cubic PbS(111) grown on orthorhombic Y3TaO7(110); r2SCAN+rVV10 with HSE06 band edges; valence offset (film less substrate) 2.23 eV
monoclinic ScAl3N4(010) [wurtzite (11-20)] grown on t-ZrO2(100); r2SCAN+rVV10 with HSE06 band edges; valence offset (film less substrate) 1.69 eV; conduction offset (film less substrate) 1.03 eV
H interstitial at the B-type CoSi2(111)/Si(111) interface, 1.95 × 10¹⁴ atoms per square centimeter; r2SCAN meta-GGA (remark: the contact is strongly strained; a lone dopant may differ; an idealized interface; this method failed its lab check); energy relative to the main interface site (as an interstitial, in the interior of Si) 1.22 eV; energy relative to the main interface site (as an interstitial, in the interface) 0.00 eV; energy relative to the main interface site (as an interstitial, in the interior of CoSi2) 0.37 eV
junction between CdS1−xTex (x = 0.375) and AlxGa1−xSb (x = 0.375), pseudomorphic on GaSb(110); HSE06 + SOC (remark: this method failed a lab check: barrier for electrons); electron barrier from the first layer into the second 0.890 eV
L12-ordered CuAu3(110)/mullite-type Bi2Al4O9(010); r2SCAN+rVV10; shortest distance across 2.02 Å; interface dipole 1.23 eV
tetragonal Ti5Te4(100)/orthorhombic BaZnF4(010) contact; r2SCAN+rVV10 with HSE06 band edges (remark: this method failed a lab check: a barrier's change between two metals on one substrate); electron barrier 1.30 eV; hole barrier 5.87 eV
substitutional Te on the As site at the NiAl(001)/GaAs(001) interface, 0.78 × 10¹⁴ atoms per square centimeter; r2SCAN meta-GGA (remark: an idealized interface; this method failed its lab check on Si and Ge); shift of the electron barrier (doped less clean) -0.12 eV
Mo(110) on a N-terminated ε-Fe2N-type Ta2N(0001) substrate; r2SCAN+rVV10; work of separation 4.08 J/m²; work of adhesion (at most twice the metal's surface energy) 4.08 J/m²; contact angle 78 degrees; spacing 1.31 Å
Ti→Co substitution at the TiC(111)∥4H-SiC(0001) interface, 3.05 × 10¹⁴ atoms per square centimeter; HSE06 hybrid DFT (remark: the cell has a built-in field; a lone dopant may differ; an idealized interface; the same calculation in r2SCAN failed its lab check on Si and Ge); electron barrier 0.94 eV; hole barrier 2.20 eV
Pd5In3/AlGaAs2(001) stack; r2SCAN with HSE06 band edges (remark: this method failed its lab check); electron barrier 0.97 eV; hole barrier 0.77 eV
cubic PtSn2(110)/face-centered cubic Pt(110); r2SCAN+rVV10; work of separation 3.11 J/m²; shortest distance across 2.57 Å; contact potential -0.95 eV
rhombohedral Sb(0001)/hexagonal CdSe(0001)A contact; r2SCAN+rVV10 with HSE06 band edges (remark: this method failed a lab check: a barrier's change between two metals on one substrate); electron barrier 0.52 eV; hole barrier 0.93 eV